DFT results

Within HISS, near-interfacial V_O defect containing 2 added H atoms, a-La2O3 on a-SiO2 (1.8 Å from interface 1 on the amorphous La2O3 side) (remark: one site in one model; the defect moves or rebonds away from this site; a lower structure may be missing; includes a wider rearrangement of the stack; not checked against measurements) is found to have a total binding energy with respect to 2 isolated H atoms (positive = stable), with the charge state held at +2 of 5.03 eV. a Ga vacancy with added 2 H near the interface of SiO2 on the polar faces of GaN (interface 1 (SiO2 on Ga-polar GaN(0001)), 3.3 Å into the GaN) was studied in r²SCAN (remark: one site in one model; a broken-symmetry spin state; not checked against measurements), where its total binding energy with respect to 2 isolated H atoms (positive = stable), with the charge state held at +1 equals 9.32 eV.